Computed values

amorphous HfO2 with 6.7 OH per nm², reaction O-H* + Hf(MeCp)2Me2 → O-Hf(MeCp)Me2* + MeCpH (Hf(MeCp)2Me2 = dimethylbis(methylcyclopentadienyl)hafnium) at a full inhibitor layer of butanethiol (bound by BuSH + OH* → C4H9S* + H2O; 3.3 per nm²), 1.19 nm² cell, gas at 10 Pa by transition-state theory on HSE06-D3(BJ)//r2SCAN+rVV10 (remark: not checked against measurements; a higher saddle may lie on the way; a surface atom is drawn up, over an unknown barrier; an unconfirmed saddle; one patch of a glass that a learned potential made; the separated products may be too high; with estimated vibrations) => log₁₀ of the net reaction rate per surface site (s⁻¹) at 150 °C, side reactions ignored -29.4, log₁₀ of the net reaction rate per surface site (s⁻¹) at 250 °C, side reactions ignored -24.3, log₁₀ of the net reaction rate per surface site (s⁻¹) at 350 °C, side reactions ignored -20.8
a-Al2O3 with an OH site density of 7.2 sites/nm², reaction O-H* + Hf(NEtMe)4 → O-Hf(NEtMe)3* + HNEtMe (Hf(NEtMe)4 = tetrakis(ethylmethylamido)hafnium), surface cell area 2.22 nm², p = 10 Pa by transition-state theory on r2SCAN+rVV10 (remark: this method missed its lab check on sticking probabilities; an upper limit; includes a surface proton's move; no saddle was found; one patch of a glass that a learned potential made; the slab has a lower form; with estimated vibrations) => log₁₀ of the net reaction rate per surface site (s⁻¹) at 150 °C, side reactions ignored 4.1, log₁₀ of the net reaction rate per surface site (s⁻¹) at 250 °C, side reactions ignored 4.1, log₁₀ of the net reaction rate per surface site (s⁻¹) at 350 °C, side reactions ignored 4.0, log₁₀ of the net reaction rate per surface site (s⁻¹) at 450 °C, side reactions ignored 4.0
β-Si3N4(0001) (surface groups per nm²: 6.0 Si-H, 6.0 NH), reaction N-H* + RuO4 → N-RuO3(OH)*, surface cell area 1.50 nm², p = 10 Pa by transition-state theory on rev-vdW-DF2//r2SCAN+rVV10 (remark: this method missed its lab check on sticking probabilities; an electron probably moves on adsorption; the product can fall back, so it assumes a further step that takes 1 s; with estimated vibrations) => log₁₀ of the net reaction rate per surface site (s⁻¹) at 150 °C, side reactions ignored -24.2, log₁₀ of the net reaction rate per surface site (s⁻¹) at 250 °C, side reactions ignored -21.8, log₁₀ of the net reaction rate per surface site (s⁻¹) at 350 °C, side reactions ignored -20.2, log₁₀ of the net reaction rate per surface site (s⁻¹) at 450 °C, side reactions ignored -19.0
clean (111) surface of copper, reaction Hf(MeCp)2Me(OMe) → Hf(MeCp)2(OMe)* + Me* (Hf(MeCp)2Me(OMe) = methoxo(methyl)bis(methylcyclopentadienyl)hafnium) at a full inhibitor layer of acetylacetone (enol) (bound by Hacac → C5H7O2* + ½ H2; 2.7 per nm²), less one molecule per cell,, surface cell area 1.48 nm², p = 10 Pa by transition-state theory on r2SCAN+rVV10 (remark: not checked against measurements; a lower path may exist; from a constrained structure, not a true saddle; the inhibitors move aside, over an unknown barrier; the product can fall back, so it assumes a further step that takes 1 s; with estimated vibrations) => log₁₀ of the net reaction rate per surface site (s⁻¹) at 150 °C, side reactions ignored -8.5, log₁₀ of the net reaction rate per surface site (s⁻¹) at 250 °C, side reactions ignored -9.8, log₁₀ of the net reaction rate per surface site (s⁻¹) at 350 °C, side reactions ignored -10.7
clean (0001) surface of cobalt, reaction Mo(NMe2)4 → Mo(NMe2)3* + NMe2* (Mo(NMe2)4 = tetrakis(dimethylamido)molybdenum), surface cell area 0.84 nm², p = 10 Pa by transition-state theory on optB88-vdW//r2SCAN+rVV10 (remark: r2SCAN+rVV10 missed its lab check on sticking probabilities; crowded by its periodic images; the product can fall back, so it assumes a further step that takes 1 s) => log₁₀ of the net reaction rate per surface site (s⁻¹) at 150 °C, side reactions ignored 1.2, log₁₀ of the net reaction rate per surface site (s⁻¹) at 250 °C, side reactions ignored 1.2, log₁₀ of the net reaction rate per surface site (s⁻¹) at 350 °C, side reactions ignored 1.2, log₁₀ of the net reaction rate per surface site (s⁻¹) at 450 °C, side reactions ignored 0.8
amorphous SiO2 with 4.1 OH per nm², reaction O-H* + MoO2Cl2 → O-MoO2Cl* + HCl at a full inhibitor layer of pyridine (bound by pyridine → pyridine*; 2.1 per nm²), 1.45 nm² cell, gas at 10 Pa by transition-state theory on HSE06-D3(BJ)//r2SCAN+rVV10 (remark: not checked against measurements; one patch of a glass that a learned potential made; the slab has a lower form; with estimated vibrations) => log₁₀ of the net reaction rate per surface site (s⁻¹) at 250 °C, side reactions ignored 0.9, log₁₀ of the net reaction rate per surface site (s⁻¹) at 400 °C, side reactions ignored 0.7, log₁₀ of the net reaction rate per surface site (s⁻¹) at 550 °C, side reactions ignored 0.5
bare Ru(0001), reaction Ru(tmm)(CO)3 → C7H5O3Ru* + H* (by C-H scission; Ru(tmm)(CO)3 = tricarbonyl(trimethylenemethane)ruthenium) at a full inhibitor layer of acetic acid (bound by AcOH → C2H3O2* + ½ H2; 7.6 per nm²), less one molecule per cell,, 1.57 nm² cell, gas at 10 Pa by transition-state theory on rev-vdW-DF2//r2SCAN+rVV10 (remark: not checked against measurements; assumes that the H is carried off; with estimated vibrations) => log₁₀ of the net reaction rate per surface site (s⁻¹) at 150 °C, side reactions ignored -22.3, log₁₀ of the net reaction rate per surface site (s⁻¹) at 250 °C, side reactions ignored -18.3, log₁₀ of the net reaction rate per surface site (s⁻¹) at 350 °C, side reactions ignored -15.5
clean (110) surface of tungsten, reaction MoF6 → MoF5* + F* at a full inhibitor layer of acetic acid (bound by AcOH → C2H3O2* + ½ H2; 7.4 per nm²), surface cell area 1.48 nm², p = 10 Pa by transition-state theory on rev-vdW-DF2//r2SCAN+rVV10 (remark: not checked against measurements; a higher saddle may lie on the way; each molecule is taken to wait as the bound ion; the adsorbed precursor is ionized, so this holds only at about one per cell; the inhibitors move aside, over an unknown barrier; with estimated vibrations) => log₁₀ of the net reaction rate per surface site (s⁻¹) at 250 °C, side reactions ignored -26.6, log₁₀ of the net reaction rate per surface site (s⁻¹) at 400 °C, side reactions ignored -19.3, log₁₀ of the net reaction rate per surface site (s⁻¹) at 550 °C, side reactions ignored -15.7